Simulation summary

We ran r2SCAN on S-doped AlAs (F-43m, 6.8×10²⁰ cm⁻³, 3.12% of As sites substituted) (periodic array of neutral dopants, at the undoped r2SCAN lattice, site symmetry -43m) (remark: not checked against measurements) and found that its mean S nearest-neighbour bond length is 2.471 Å, its S off-centering distance is 0.00 Å and its ⟨d_NN⟩ of the replaced atom in the pure host is 2.459 Å. We ran r²SCAN+rVV10 on a shorted metal-ferroelectric-metal structure of Pca2_1 Hf0.5Zr0.5O2(001) with N-terminated TiN(111) as top and bottom electrodes (8 cation planes thick, ordered alloy, rock-salt TiN strained to fit the film, abrupt single-domain model, polarization counted from cubic fluorite, with 1 O added for each outermost cation at its top interface, polarized away from the top interface) (remark: not checked against measurements; an electrode reconstructed; an electrode reconstructed in the reference capacitor; includes any change in the interface's reconstruction) and found that its energy of the oxidized interface relative to the stoichiometric one (uncorrected, referenced to O2 at 0 K) is -2.69 eV per O added. When the reaction CH3* + H* → CH4(g) (recombinative desorption) at two bonded surface atoms (Ga-CH3 and As-H) on biaxially strained GaAs(110) (+3.0% in plane, otherwise clean) (1.44 nm² cell) is calculated with transition-state theory on ωB97M-V//r²SCAN+rVV10 (remark: r2SCAN+rVV10 missed its lab check on barriers; a higher saddle may lie on the way), the lg(k/s⁻¹) at 400 °C is -0.6, the lg(k/s⁻¹) at 550 °C is 1.9 and the lg(k/s⁻¹) at 700 °C is 3.6. When gaseous AlH(OtBu) (name: (tert-butoxo)hydridoaluminium) is calculated with binary-encounter-Bethe (BEB) theory on G0W0 levels//ωB97X-D3(BJ) (remark: not checked against measurements), the electron impact energy at maximum σ_ion is 71 eV. When As_Ga in the vicinity of the Al2O3/In0.5Ga0.5As(001) (As-terminated) interface (5.4 Å into the In0.5Ga0.5As from interface 2, the lower As-terminated (001) face of In0.5Ga0.5As against Al2O3, at a site bonded to 4 As, Fermi level at the VBM of In0.5Ga0.5As, against grey As and α-Ga) is calculated with HISS (remark: one site in one model; a hybrid's energy for a metal is a doubtful reference; not checked against measurements), the E^f (q = +2) is 1.65 eV, the E^f (q = +1) is 1.82 eV, the E^f (q = 0) is 2.27 eV and the E^f (q = -1) is 3.47 eV. We ran HSE06-D3(BJ)//r²SCAN+rVV10 with a ωB97M-V cluster correction on the etch step (*CH2)SiF3 + HF(g) + NH3(g) → *CH3 + NH3(g) + SiF4(g) (HF breaking the last Si-C back bond, with NH3 as the proton's relay) on α-cristobalite SiO2(101) with 4.9 single silanols per nm² (1.63 nm² cell) (remark: not checked against measurements; a proton is already shared or passed in the adsorbed state) and found that its total adsorption energy of the two co-adsorbed reactants (negative for exothermic adsorption) is -1.49 eV. When the SiHCl3* → SiHCl2* + Cl* step on Si-terminated CoSi2(111) at a CH2CHCH2 precoverage of 6.3 nm⁻² (1.12 nm² cell) is calculated with rev-vdW-DF2 (remark: this method missed its lab check on clean surfaces' barriers; the surface itself rearranges; the layer rearranges into a higher form than its reference, and a lower one may exist; an adsorbed state may be short-lived; the search may have missed a lower arrangement of the layer; the barrier may be too low, as DFT didn't follow the whole path), the E_a,rev (from separately adsorbed products) is 2.01 eV. When the reaction Ti(N(CH3)2)2Cl2(g) + 2 (CH3)2NNH2(g) → TiN(s) + 4 CH3NCH2(g) + 2 H2(g) + 1/6 N2(g) + 2 HCl(g) + 2/3 NH3(g) is calculated with optB88-vdW//rev-vdW-DF2 (remark: this method missed its lab check, putting depositions too far uphill), the electronic energy of reaction is 2.87 eV, the Gibbs free energy of reaction at 200 °C and 1 bar partial pressure of each gas is -1.93 eV, the Gibbs free energy of reaction at 300 °C and 1 bar partial pressure of each gas is -2.73 eV and the Gibbs free energy of reaction at 400 °C and 1 bar partial pressure of each gas is -3.53 eV. We ran ωB97M-V//r²SCAN+rVV10 on the reaction Hf* + 4 F* + 3 Ga(NMe2)3(g) → Hf vacancy + HfF(NMe2)3(g) + 3 GaF(NMe2)2(g) at a top Hf atom (originally bonded to 6 F) on glassy HfOF2 (1.39 nm² cell) (remark: r2SCAN+rVV10 missed its lab check on which materials etch; one site of one small amorphous model) and found that its overall reaction energy, normalised to the number of atoms removed is 4.40 eV. When the gas-phase dissociation Ru(CO)3(NCMe) → Ru(CO)2(NCMe) + CO (NCMe: acetonitrile) is calculated with PBE0-D3(BJ)//ωB97X-D3(BJ) (remark: not checked against measurements), the bond dissociation energy at 0 K is 1.51 eV. When the reaction of InF3 with CH3CH2OH to form In(CH3CH2O)F2 and HF in the gas phase is calculated with collision-limit rate theory on PBE0-D3(BJ)//ωB97X-D3(BJ) (remark: the same calculation in ωB97M-V missed its lab check on rates; no saddle was found, and the real rate may be far lower; the pair may be trapped as a complex), the log10 k_∞ at 100 °C (upper limit, k_∞ in cm³ molecule⁻¹ s⁻¹) is -12.1, the log10 k_∞ at 200 °C (upper limit, k_∞ in cm³ molecule⁻¹ s⁻¹) is -11.6, the log10 k_∞ at 300 °C (upper limit, k_∞ in cm³ molecule⁻¹ s⁻¹) is -11.4 and the log10 k_∞ at 400 °C (upper limit, k_∞ in cm³ molecule⁻¹ s⁻¹) is -11.2. When the aqueous cleavage of the Si-Si bond of SiH2(NH2)-SiH3 (a cluster model of silicon-rich nitride) by water (3 further explicit waters, in pure water, associative path) is calculated with LC-ωPBE-D3(BJ)/SMD//B3LYP-D4 (remark: this method missed its lab check; in ωB97M-V/SMD it lies below a neighboring minimum, so is no barrier from that side), the Gibbs free energy of TS3 (H transfer) relative to the separated reactants at 25 °C is 59.1 kJ/mol.